DFT results

Crystal	Theory	Al-C distance to the leaving ligand in the reactant [Å]	Total Wiberg-Mayer bond order to the leaving ligand	Relaxed force constant of the bond that breaks [N/m]	Bader charge on the leaving ligand in the reactant [e]	Electronic dissociation energy to unrelaxed fragments [kJ/mol]
gas-phase reaction AlH3(CO) → AlH3 + CO	PBE0-D3(BJ)	2.149	0.57	66	-0.08	65